LaNbSe4 (I-42m)
functional: r²SCAN+rVV10
heat of formation: -1.30 eV atom⁻¹

Cd2Au2S3 (#187)
functional: r²SCAN
heat of formation: -0.38 eV atom⁻¹

ScIn4N5 (#26)
functional: r²SCAN
heat of formation: -0.46 eV atom⁻¹

NbVC2 (#166)
functional: r²SCAN
heat of formation: -0.54 eV atom⁻¹

L21 Fe2TiGa
functional: r²SCAN
heat of formation: -0.17 eV atom⁻¹

ZrNbAl (Pmmm)
functional: r²SCAN
heat of formation: -0.38 eV atom⁻¹

Hf2TaC (#11)
functional: r²SCAN
heat of formation: -0.51 eV atom⁻¹

VPt2Sb3 (Imm2)
functional: r²SCAN+rVV10
heat of formation: -0.45 eV atom⁻¹

Ag3Ga2P3 (#115)
functional: r²SCAN+rVV10
heat of formation: -0.03 eV atom⁻¹

ScGa5As (#8)
functional: r²SCAN
heat of formation: -0.39 eV atom⁻¹

AgRuO(PO4) (Pnma)
functional: r²SCAN+rVV10
heat of formation: -1.46 eV atom⁻¹

Co2In2ZrTeO10 (P21)
functional: r²SCAN+U+rVV10
heat of formation: -1.85 eV atom⁻¹

K3NiPt5 (#164)
functional: r²SCAN
heat of formation: -0.18 eV atom⁻¹

SnVO3F (#4)
functional: r²SCAN+rVV10
heat of formation: -2.47 eV atom⁻¹

Au2IrWSe6 (C2/m)
functional: r²SCAN+rVV10
heat of formation: -0.22 eV atom⁻¹

NbMoSn2 (#13)
functional: r²SCAN
heat of formation: -0.04 eV atom⁻¹